1. hexagonal GaTe (space group P63/mmc, #194), substitutional P impurity at the Te site (PTe), 1 in 16: rVV10 electronic density of states near the Fermi level (within about 0.4 eV) 0.112 states/eV per atom
2. triclinic BiIn2Sb3Te9 (space group P1, #1), neutral Sb-on-In antisite (SbIn) (site 1 of 2), 30-atom cell: rVV10 electronic density of states near the Fermi level (within about 0.4 eV) 0.291 states/eV per atom